Q: What does r2SCAN+rVV10 give for bis(ethylcyclopentadienyl)ruthenium adsorbed on a full inhibitor layer of imidazole (bound by imidazole → C3H3N2* + ½ H2; 4.4 per nm²), less one molecule per cell, on Ru(0001) (clean surface) (1.57 nm² cell)?
A: The minimum H(molecule)–Ru(surface) distance is 2.37 Å, the height of the precursor Ru atom above the topmost heavy atom of the undisturbed layer is 0.8 Å and the Bader net charge of the adsorbate is 0.09 e.

Task: estimate the r2SCAN+rVV10 result for H2 adsorbed on amorphous Si3N4 with 4.3 NH2 and 4.3 NH per nm², carrying the product of N-H* + Ru(dmpd)2 → N-Ru(dmpd)* + Hdmpd (1.16 nm² cell) (remark: one patch of a glass that a learned potential made; the precursor's own reaction is doubtful; the slab has a lower form).
Answer: minimum H(molecule)–Ru(surface) distance 1.79 Å, max. intramolecular H-H elongation (adsorbed vs. gas phase) 13 % and Bader net charge of the adsorbate -0.04 e

Task: estimate the r2SCAN+rVV10 result for H2 adsorbed on amorphous Ta$_{2}$O$_{5}$ (4.7 OH per nm²) after chemisorption of (ethylcyclopentadienyl)(dimethylpentadienyl)ruthenium as O-Ru(EtCp)* at O-H* sites with release of Hdmpd (1.27 nm² cell) (remark: a bond of the adsorbed molecule is much longer than in the gas; one patch of a glass that a learned potential made; the precursor's own reaction is doubtful; the slab has a lower form).
Answer: minimum H(molecule)–Ru(surface) distance 1.68 Å, max. intramolecular H-H elongation (adsorbed vs. gas phase) 24 % and Bader net charge of the adsorbate -0.09 e